Simulation summary

formula  symmetry  experiment  theory  formation energy [eV per atom]
SnTe  Ama2  SnTe (Fm-3m): formation enthalpy -59.4 kJ/mol  r2SCAN+rVV10  -0.3
BaLaSe2  #166  -  DFT-r2SCAN  -2.3
MgNiIn  #216  -  DFT-r2SCAN  -0.1
TiIrGe  #216  -  DFT-r2SCAN  -0.7